the gas-phase addition MoOF4 + BCl3 → Mo(BCl2O)ClF4
functional: transition-state theory with Eckart tunneling on ωB97M-V//ωB97X-D3(BJ)
remark: not checked against measurements; may be far slower at low pressure
log10 of the bimolecular rate constant in cm³/(molecule·s) at 100 °C (high-pressure limit): -24.1
log10 of the bimolecular rate constant in cm³/(molecule·s) at 200 °C (high-pressure limit): -22.1
log10 of the bimolecular rate constant in cm³/(molecule·s) at 300 °C (high-pressure limit): -20.8
log10 of the bimolecular rate constant in cm³/(molecule·s) at 400 °C (high-pressure limit): -19.8

disordered RuO2 on Ru(0001) with an OH density of 3.8 nm⁻² (ruthenium native-oxide model), reaction MoCl5 → MoCl4* + Cl* at a full inhibitor layer of (dimethylamino)trimethylsilane (bound by SiMe3(NMe2) + H* → SiC3H9* + C2H7N; 2.5 per nm²), 1.57 nm² periodic slab, gas held at 10 Pa
functional: transition-state theory on rev-vdW-DF2//r2SCAN+rVV10
remark: not checked against measurements; its electronic state is in doubt; one patch of a glass that a learned potential made; the product can fall back, so it assumes a further step that takes 1 s; the top may be a constrained point on the way into the layer; with estimated vibrations
log10(net TOF / s⁻¹) at 250 °C, without competing reactions: -14.0
log10(net TOF / s⁻¹) at 400 °C, without competing reactions: -14.2
log10(net TOF / s⁻¹) at 550 °C, without competing reactions: -14.2

gas-phase reaction HfCl4 + cyclo[OSiH2OSiH2OSiH2OSiH2] → Hf(OSiH2OSiH2OSiH2OSiH2Cl)Cl3, second reactant: a molecular model of a siloxane ring of four Si; surface modeled: silica
functional: transition-state theory with Eckart tunneling on PW6B95-D3(BJ)//ωB97X-D3(BJ)
remark: not checked against measurements; another of the model's groups binds in the highest saddle, which may lie too low
log10 of the bimolecular rate constant in cm³/(molecule·s) at 100 °C (high-pressure limit): -18.5
log10 of the bimolecular rate constant in cm³/(molecule·s) at 200 °C (high-pressure limit): -17.9
log10 of the bimolecular rate constant in cm³/(molecule·s) at 300 °C (high-pressure limit): -17.5
log10 of the bimolecular rate constant in cm³/(molecule·s) at 400 °C (high-pressure limit): -17.1

silicon-I, carbon–boron defect pair (C_i–B_Si), lowest-energy structure taken separately for each charge
functional: DD-r2SCAN
lowest principal value of the defect elastic dipole, q = +1, Fermi energy at the valence-band maximum (expansion positive): -7.7 eV
median eigenvalue of P_ij for q = +1 and E_F = E_v (positive = lattice expansion): -7.7 eV
elastic dipole tensor, max. principal value (q = +1, E_F at VBM, > 0 for expansion): 8.8 eV

amorphous HfO2 with 6.7 OH per 100 Å² of surface, reaction O-H* + RuCpEt(CO)2 → O-Ru(C5H5)(CO)2* + C2H6 (RuCpEt(CO)2 = dicarbonyl(cyclopentadienyl)(ethyl)ruthenium), 1.19 nm² supercell
functional: optB88-vdW//r2SCAN+rVV10
remark: r2SCAN+rVV10 missed its lab check on barriers; one patch of a glass that a learned potential made
energy barrier with respect to the adsorbed state: 1.70 eV
TS energy relative to separated reactants: 0.55 eV

bare ruthenium(0001), reaction Hf(NMe2)4 → Hf(NMe2)3* + NMe2* (Hf(NMe2)4 = tetrakis(dimethylamido)hafnium) at a full inhibitor layer of hexafluoroacetylacetone (enol) (bound by Hhfac → C5HO2F6* + ½ H2; 2.5 per nm²), 1.57 nm² supercell
functional: optB88-vdW//r2SCAN+rVV10
remark: not checked against measurements; an unconfirmed saddle; the inhibitors move aside, over an unknown barrier
TS energy relative to separated reactants: 1.00 eV
energy barrier with respect to the adsorbed state: 2.09 eV
transition-state destabilization by the inhibitor (positive if raised), inhibited minus uninhibited surface at their respective best sites: 3.56 eV

neutral aqueous hydrolysis of Sc(OH)F(H2O)–OSc(OH)2(H2O) (a cluster mimicking Sc2O3) at the Sc–O bond, hydrolyzed in pure water, 3 more waters included explicitly
functional: ωB97M-V/C-PCM//B3LYP-D4
remark: this method missed its lab check; the metal has fewer neighbors than in many solids, so may react far more easily than its film; the metal may hold too few waters; ωB97M-V's barriers on metals are below measured ones; forms with a further bridge, which can be much lower, were left out
activation free energy at 25 °C (largest rise from the reactants or any earlier minimum): 54.9 kJ mol⁻¹
common logarithm of the transition-state theory (TST) rate per bond per second in pure water at 25 °C: 3.2

underdense amorphous InGaZnO4 of density 5.24 g/cm³, O atom (neighbours Ga at 1.84 Å (which has 4 O), Zn at 1.85 Å (3 O), Zn at 1.90 Å (3 O); 2.82 Å from the defect) at an O vacancy (charge 0; the missing O was bonded to 1 In and 3 Zn; nearest metals Zn at 1.8 Å, In at 1.9 Å, Zn at 2.3 Å and Zn at 2.7 Å)
functional: r2SCAN ΔSCF
remark: not checked against measurements; a learned potential made the glass
O 1s BE shift vs. mean O BE of the defect-free film: 0.40 eV

dimolybdenum nitride in I41/amd, tetragonal, freestanding 0.64-nm-thick (100)-oriented thin film, thickness of 3 atomic planes
functional: DFT-r2SCAN
remark: this method missed its lab check on elements' work functions
work function: 3.94 eV

Au_3 cluster on low-cristobalite SiO2(101) with 4.9 single silanol groups per square nanometre, non-reacted adsorption configuration
functional: DFT-PBEsol
remark: the same calculation in r2SCAN+rVV10 missed its lab check; the flat form isn't level
energy of the heaped or upright form less the flat-lying form: -0.24 eV

aqueous-phase Si–Br bond cleavage by H2O in a SiH2(SiH3)–Br cluster representing silicon after halogen etching, associative reaction in pure water with 3 more waters included explicitly
functional: ωB97M-V/C-PCM//B3LYP-D4
remark: this method missed its lab check
reactant-complex free energy at 25 °C, referenced to the free reactants: 28.2 kJ mol⁻¹
relative Gibbs energy of the intermediate adduct (25 °C, separated reactants taken as zero): 4.9 kJ mol⁻¹
free energy of the product complex with respect to the isolated reactants at 25 °C: -10.4 kJ mol⁻¹

3C-silicon carbide in F-43m, cubic, phosphorus-on-silicon substitution (P_Si), lowest-energy structure taken separately for each charge
functional: DFT-HSE06
remark: not checked against measurements
formation energy relative to the unstrained crystal at -1.5% hydrostatic volume strain, charge +1, Fermi energy at the valence band edge: -58 meV
formation energy relative to the unstrained crystal at +1.5% hydrostatic volume strain, charge +1, Fermi energy at the valence band edge: 57 meV
change in defect formation energy at -2% biaxial strain in the (001) plane for charge state +1, with the Fermi level at the VBM: -13 meV
change in defect formation energy at +2% biaxial strain in the (001) plane for charge state +1, with the Fermi level at the VBM: 253 meV
formation energy relative to the unstrained crystal at -1% strain under [110] uniaxial stress, charge +1, Fermi energy at the valence band edge: 43 meV
formation energy relative to the unstrained crystal at +1% strain under [110] uniaxial stress, charge +1, Fermi energy at the valence band edge: 67 meV

reaction iPr-amd* → CH3CH(CH3)NCCH3* + CH3CH(CH3)N* on Al-terminated θ-CuAl2(001), iPr-amd: N,N'-diisopropylacetamidinate
functional: r2SCAN+rVV10//rev-vdW-DF2
remark: not checked against measurements
surface reaction energy ΔE, each adsorbate in its own cell: -1.16 eV

GeO2 on Ge(001) (model 2), Ge atom (bonded to 3 O at 1.75 to 1.77 Å and 1 Ge at 2.43 Å; 0.2 Å into the amorphous GeO2 from the interface) in a stack
functional: HSE06 ΔSCF
remark: atoms' shifts narrowly missed their lab check; one small model of the interface; includes this model's interface dipole
Ge 2p core-level shift with respect to the mean binding energy in the germanium interior: 1.40 eV

the aqueous cleavage of the Ga-As bond of Ga(OH)2(H2O)-AsH2 (a cluster model of GaAs) by H3PO4, 6 further explicit waters, etchant at 1 mol/L, a path on which the metal first binds the new group
functional: r2SCAN-D4/SMD//B3LYP-D4
remark: this method missed its lab check; a structure keeps a stray imaginary mode; includes the metal's uptake of water; the metal may hold too few waters
free energy of the product complex with respect to the isolated reactants at 25 °C: -31.0 kJ mol⁻¹

SiMe2(NMe2)2 adsorbed on bare Rh(111), coverage 1.01 × 10¹⁴ cm⁻², molecular state
functional: r2SCAN+rVV10
net Bader charge of the adsorbate: 0.18 e
Δφ upon adsorption: -2.08 eV

gas-phase dissociative ionization e⁻ + Si(vinyl)Cl2 → Si(vinyl)Cl⁺ + Cl + 2 e⁻
functional: r2SCAN-D4//ωB97X-D3(BJ)
remark: not checked against measurements
E_th (thermochemical, 0 K): 11.79 eV

single Sb atom on freestanding pristine monolayer GaS, in its adsorbed configuration
functional: r2SCAN+rVV10
remark: this method missed its lab check
distance from the sheet's mid-plane: 5.51 Å

dissociative electron capture by gaseous Zn(SiCl3)Cl to give Zn(SiCl3) + Cl⁻
functional: ωB97M-V//ωB97X-D3(BJ)
remark: not checked against measurements
E_th (thermochemical, 0 K): 0.91 eV

gas-phase dissociative ionization e⁻ + AlCl(OtBu) → AlCl + OtBu⁺ (rearranged) + 2 e⁻
functional: ωB97M-V//ωB97X-D3(BJ)
remark: not checked against measurements; unsure, as CCSD(T) disagrees
E_th (thermochemical, 0 K): 8.53 eV

amorphous In-Ga-Zn-O (In:Ga:Zn = 1:3:2), nearest metal to an H on metal at an O vacancy holding one H (charge -1; with two electrons trapped on metals)
functional: DFT-r2SCAN
remark: such values missed their lab check; a learned potential made the glass; some sites may ionize in a larger cell; some sites include a lasting rearrangement of the glass; most sites are probably less stable than at charge +1
⁷¹Ga nuclear quadrupole coupling constant C_Q (mean absolute value, 10 sites with Ga in that position): 20.5 MHz
minimum absolute ⁷¹Ga quadrupolar coupling constant C_Q among 10 sites where that atom is Ga: 8.9 MHz
⁷¹Ga nuclear quadrupole coupling constant C_Q (largest absolute value, 10 sites with Ga in that position): 29.7 MHz
1σ site-to-site scatter of the unsigned ⁷¹Ga quadrupole coupling C_Q (e²qQ/h) for 10 sites where the atom in question is Ga: 7.4 MHz
size of the quadrupole coupling C_Q of ⁷¹Ga (mean over the 7 sites where it's bonded to 3 O and 1 H): 23.4 MHz
size of the quadrupole coupling C_Q of ⁷¹Ga (mean over the 3 sites where it's bonded to 4 O and 1 H): 13.8 MHz

fifth transition state in the aqueous cleavage of the Si-O bond of SiF3-OB(OH)3⁻ (a cluster model of borosilicate glass) by HF with H3O⁺, 3 further explicit waters, etchant at 1 mol/L, its parts already together, associative path; at this point: Si-O breaks
functional: B3LYP-D4/C-PCM
Si–O distance to the leaving group: 2.825 Å
magnitude of the imaginary vibrational frequency: 93 cm-1

step in which adsorbed BH3 and adsorbed F react to give adsorbed BH2 and adsorbed HF on W(110)
functional: r2SCAN+rVV10//rev-vdW-DF2
remark: not checked against measurements
surface reaction energy ΔE, each adsorbate in its own cell: 1.42 eV

nickel monoaluminide in Pm-3m, cubic, platinum-on-nickel substitution (Pt_Ni)
functional: DFT-r2SCAN
remark: not checked against measurements
formation energy above that of the most favorable Pt site, at the Ni-rich extreme where the formation energy of a native defect falls to zero: 0.00 eV
formation energy above that of the most favorable Pt site, at the Al-rich extreme where the formation energy of a native defect falls to zero: 0.00 eV
relative formation energy of Pt (most stable site = 0) at chemical potentials midway between the two limits: 0.00 eV

the gas-phase reaction MgCl(OiPr) → MgCl + OiPr
functional: a collision-limit estimate on r2SCAN-D4//PBE0-D3(BJ)
remark: not checked against measurements
log10 of an upper bound on the high-pressure rate constant in s⁻¹ at 200 °C: -23.1
log10 of an upper bound on the high-pressure rate constant in s⁻¹ at 300 °C: -15.9
log10 of an upper bound on the high-pressure rate constant in s⁻¹ at 400 °C: -10.8

Mo on Au(100) in pseudomorphic registry
functional: DFT-PBEsol
remark: the same calculation in r2SCAN+rVV10 missed its lab check on wetting
ΔE per atom for adding monolayer 1 from unstrained bulk metal (< 0 for wetting): 1.76 eV
differential formation energy per atom of monolayer 2 (reference: unstrained bulk metal): -0.11 eV
differential formation energy per atom of monolayer 3 (reference: unstrained bulk metal): 0.47 eV
change in surface energy on adding the first monolayer, relative to the bulk metal: 3.38 J/m2
energy released per atom on forming the first monolayer from free gas-phase atoms (positive if exothermic): 5.36 eV
E_buried − E_overlayer per film atom, for the first monolayer under the top substrate layer: -1.22 eV

the gas-phase reaction HfCl4 + Si(NH2)3 → HfCl3 + SiCl(NH2)3, second reactant: a molecular model of a K centre, which is a threefold Si with an unpaired electron; surface modeled: silicon nitride
functional: PBE0-D3(BJ)//ωB97X-D3(BJ)
remark: not checked against measurements; the pair has a much lower bound form, so the molecule may stay on the site instead; strong spin-orbit coupling is left out
heat of reaction ΔH at 298 K: 4.5 kJ mol⁻¹

4-atom Ru cluster on TiN(111), with a full layer of O in the places of the next N, and H on one O in three, most favorable stacked or standing-up configuration
functional: r2SCAN+rVV10
remark: its magnetic state differs between methods; an idealized termination
min. d(Ru–Ru), intracluster: 2.25 Å
shortest bond length to surface O: 2.04 Å
net Bader charge of the cluster: 0.55 e
net Hirshfeld spin moment of the cluster: 6.8 μ_B
adhesion energy of the cluster to the support, without cluster relaxation energy (positive = attractive): 2.83 eV

decomposition of chemisorbed or physisorbed AlFI2 to surface-bound AlI2 and F on Al/Co-terminated CoAl(110)
functional: harmonic transition-state theory on RPBE//rev-vdW-DF2
remark: the barrier may be too low, as DFT didn't follow the whole path
log10 of the reactive sticking probability at 300 °C: -2.1

F⁻ + PtF5⁺ ion-pair channel of gas-phase PtF6 under electron impact
functional: r2SCAN-D4//ωB97X-D3(BJ)
remark: not checked against measurements
E_th (thermochemical, 0 K): 11.95 eV

the reaction CHCHCHCHCH* → CHCHCCHCH* + H* on Ni(111)
functional: optB88-vdW//rev-vdW-DF2
remark: the same calculation in rev-vdW-DF2 missed its lab check
activation energy (E_a) relative to the adsorbed reactant state: 0.39 eV

clean Ru(0001) vs. AlN(0001) with 75% of the surface Al atoms terminated by NH2 and 25% by NH3, initial uptake of dicarbonyl(cyclopentadienyl)(ethyl)ruthenium with no inhibitor, precursor partial pressure 10 Pa
functional: transition-state theory on r2SCAN+rVV10 (no better than guessing on published processes)
remark: this method missed its lab check on sticking probabilities; first steps on ideal surfaces, not a film's selectivity; this approach missed its lab check on selectivity; uptake on AlN may be too low; uptake on Ru(0001) may be too high
log10 of the uptake rate ratio of Ru(0001) to AlN at 150 °C: 23.6
log10 of the uptake rate ratio of Ru(0001) to AlN at 250 °C: 19.8
log10 of the uptake rate ratio of Ru(0001) to AlN at 350 °C: 17.3